{"compound": "Pt8Pd2Mn", "space_group": "No. 12", "method": "r²SCAN", "mean atomic volume [Å³/atom]": 15}
{"compound": "InPd6Sr2", "space_group": "No. 12", "method": "r²SCAN", "mean atomic volume [Å³/atom]": 20}
{"compound": "RuZnSr2O6", "space_group": "No. 12", "method": "r²SCAN", "mean atomic volume [Å³/atom]": 12}
{"compound": "AuIn2Ga2", "space_group": "P4/mbm", "method": "r²SCAN", "mean atomic volume [Å³/atom]": 21}
{"compound": "IrPd4Zn5", "space_group": "P4/mmm", "method": "r²SCAN", "mean atomic volume [Å³/atom]": 14}
{"compound": "VBaRbF6", "space_group": "No. 156", "method": "r2SCAN+U", "mean atomic volume [Å³/atom]": 15}
{"compound": "Hg2AgTlCl6", "space_group": "No. 15", "method": "r2SCAN+rVV10", "mean atomic volume [Å³/atom]": 27}
{"compound": "V4MnFe", "space_group": "C2/m", "method": "r²SCAN", "mean atomic volume [Å³/atom]": 13}
{"compound": "V4O7F5", "space_group": "No. 1", "method": "r2SCAN+U", "mean atomic volume [Å³/atom]": 12}
{"compound": "In16Fe3Y4", "space_group": "No. 123", "method": "r²SCAN", "mean atomic volume [Å³/atom]": 23}
{"compound": "Ir6MoTi5", "space_group": "No. 71", "method": "r²SCAN", "mean atomic volume [Å³/atom]": 15}
{"compound": "NpLi4S5", "space_group": "No. 87", "method": "r²SCAN", "mean atomic volume [Å³/atom]": 18}
{"compound": "EuAg4In8", "space_group": "I4/mmm", "method": "r²SCAN", "mean atomic volume [Å³/atom]": 23}
{"compound": "PuBr2Cl6", "space_group": "No. 15", "method": "r2SCAN+rVV10", "mean atomic volume [Å³/atom]": 31}
{"compound": "Ni2CaGe2", "space_group": "No. 139", "method": "r²SCAN", "mean atomic volume [Å³/atom]": 16}
{"compound": "ordered RbBr0.625Cl0.375", "space_group": "No. 166", "method": "r2SCAN+rVV10", "mean atomic volume [Å³/atom]": 38}
{"compound": "Sr3Pt3In", "space_group": "C2/m", "method": "r²SCAN", "mean atomic volume [Å³/atom]": 26}
{"compound": "TiCrLi2O4", "space_group": "No. 62", "method": "r2SCAN+U", "mean atomic volume [Å³/atom]": 9}
{"compound": "In2NaRbI6", "space_group": "No. 146", "method": "r2SCAN+rVV10", "mean atomic volume [Å³/atom]": 42}
{"compound": "UIn2BaBr8", "space_group": "No. 10", "method": "r2SCAN+U", "mean atomic volume [Å³/atom]": 41}
{"compound": "In3SbSe2", "space_group": "No. 139", "method": "r2SCAN+rVV10", "mean atomic volume [Å³/atom]": 26}
{"compound": "CsRbSeS", "space_group": "P3m1", "method": "r2SCAN+rVV10", "mean atomic volume [Å³/atom]": 38}
{"compound": "CuPd2Rh", "space_group": "No. 123", "method": "r²SCAN", "mean atomic volume [Å³/atom]": 14}
{"compound": "La3NiGeS7", "space_group": "P1", "method": "r²SCAN", "mean atomic volume [Å³/atom]": 23}